First-principles data

RuAl(110)/FE-Hf0.5Zr0.5O2(001) (Pca2_1)/RuAl(110) junction at zero bias (short circuit), 8 cation planes thick, ordered alloy, CsCl-type RuAl strained to fit the film, abrupt single-domain model, polarization counted from cubic fluorite, with 1/2 O removed for each outermost cation at its top interface, polarized away from the top interface / TASK on r2SCAN+rVV10 geometries (remark: not checked against measurements) / ΔΦ_Bn (top interface, vs. stoichiometric interface): -0.22 eV
wurtzite-phase AlN (0001) layer between two grounded Ti-terminated TiN (111) contacts, 8 cation planes thick, rock-salt TiN strained to fit the film, abrupt single-domain model, with 1/3 N added for each outermost cation at its top interface, polarized toward the top interface / r2SCAN+rVV10 (remark: not checked against measurements; sensitive to spin in the reference capacitor) / ΔΦ_Bn (top interface, vs. stoichiometric interface): 0.52 eV
wurtzite-phase Al0.67Sc0.33N (0001) layer between two grounded Ti-terminated TiN (111) contacts, 8 cation planes thick, ordered alloy with zigzag chains of the rarer cation, rock-salt TiN strained to fit the film, abrupt single-domain model, with 1 N removed and 1 O added for each outermost cation at its top interface, polarized toward the top interface / r2SCAN+rVV10 (remark: not checked against measurements; the electrode is strained by up to 5.6%; a band edge is near the Fermi level in r2SCAN+rVV10, so carriers may spill into the film) / ΔΦ_Bn (top interface, vs. stoichiometric interface): -1.73 eV
a shorted capacitor of polar (Pca21) ZrO2 (001) between W(110) electrodes, 8 cation planes thick, bcc W strained to fit the film, abrupt single-domain model, polarization counted from cubic fluorite, with 1/2 O removed and 1/2 N added for each outermost cation at its top interface, polarized toward the top interface / RPBE on r2SCAN+rVV10 geometries (remark: not checked against measurements) / ΔΦ_Bn (top interface, vs. stoichiometric interface): -0.54 eV
ferroelectric Pca2_1 ZrO2(001) film sandwiched between Ti-terminated TiN(111) electrodes under short-circuit conditions, 8 cation planes thick, rock-salt TiN strained to fit the film, abrupt single-domain model, polarization counted from cubic fluorite, with 1/2 H added for each outermost cation at its top interface, polarized away from the top interface / TASK on r2SCAN+rVV10 geometries (remark: not checked against measurements; a band edge is near the Fermi level in r2SCAN+rVV10, so carriers may spill into the film; electrons in the film probably pin an interface's barrier; a band edge is near the Fermi level in r2SCAN+rVV10, so carriers may spill into the film in the reference capacitor; electrons in the film probably pin an interface's barrier in the reference capacitor) / ΔΦ_Bn (top interface, vs. stoichiometric interface): -0.15 eV
Pt(111)/Pca2_1-Hf0.5Zr0.5O2(111)/Pt(111) junction in short circuit, 6 cation planes thick, ordered alloy, fcc Pt strained to fit the film, abrupt single-domain model, polarization counted from cubic fluorite, with 1/2 N added for each outermost cation at its top interface, polarized away from the top interface / RPBE on r2SCAN+rVV10 geometries (remark: not checked against measurements; an electrode reconstructed; an electrode reconstructed in the reference capacitor) / ΔΦ_Bn (top interface, vs. stoichiometric interface): 0.43 eV
shorted FeCAP made of (001)-oriented Pca21 Hf0.5Zr0.5O2 and W(110) electrodes, 8 cation planes thick, ordered alloy, bcc W strained to fit the film, abrupt single-domain model, polarization counted from cubic fluorite, with Mo in place of all the outermost cations and 1 O added for each outermost cation at its top interface, polarized away from the top interface / RPBE on r2SCAN+rVV10 geometries (remark: not checked against measurements; sensitive to spin) / ΔΦ_Bn (top interface, vs. stoichiometric interface): 0.62 eV
ferroelectric Pca2_1 HfO2(001) film sandwiched between Ti-terminated TiN(111) electrodes under short-circuit conditions, 8 cation planes thick, rock-salt TiN strained to fit the film, abrupt single-domain model, polarization counted from cubic fluorite, with 1/2 O removed and 1/2 N added for each outermost cation at its top interface, polarized toward the top interface / LDA on r2SCAN+rVV10 geometries (remark: not checked against measurements; a band edge is near the Fermi level in r2SCAN+rVV10, so carriers may spill into the film; electrons in the film probably pin an interface's barrier) / ΔΦ_Bn (top interface, vs. stoichiometric interface): -0.77 eV
a shorted capacitor of polar (Pca21) HfO2 (001) between Mo(110) electrodes, 8 cation planes thick, bcc Mo strained to fit the film, abrupt single-domain model, polarization counted from cubic fluorite, with 1/2 H added for each outermost cation at its top interface, polarized away from the top interface / r2SCAN+rVV10 (remark: not checked against measurements) / ΔΦ_Bn (top interface, vs. stoichiometric interface): -0.12 eV
short-circuited Mo(110)/wurtzite Al0.67Sc0.33N(0001)/Mo(110) capacitor, 8 cation planes thick, ordered alloy with zigzag chains of the rarer cation, bcc Mo strained to fit the film, single domain, with 1/3 O added for each outermost cation at its top interface, polarized toward the top interface / PBEsol on r2SCAN+rVV10 geometries (remark: not checked against measurements; an interface reacted) / ΔΦ_Bn (top interface, vs. stoichiometric interface): -0.18 eV
ferroelectric Pca2_1 Hf0.5Zr0.5O2(001) film sandwiched between O-terminated RuO2(100) electrodes under short-circuit conditions, 8 cation planes thick, ordered alloy, rutile RuO2 strained to fit the film, abrupt single-domain model, polarization counted from cubic fluorite, with 1/2 O removed and 1/2 F added for each outermost cation at its top interface, polarized toward the top interface / TASK on r2SCAN+rVV10 geometries (remark: not checked against measurements; an electrode reconstructed; sensitive to spin in the reference capacitor; the reference film became distorted at an interface) / ΔΦ_Bn (top interface, vs. stoichiometric interface): 0.06 eV